Computed values

## tetragonal SrRh$_{4}$P$_{3}$ (P4/mmm)
HSE results
calculated bandgap energy: 0.00 eV

## orthorhombic Cs$_{3}$Au$_{2}$I (Immm)
GGA-PBEsol results
calculated bandgap energy: 2.67 eV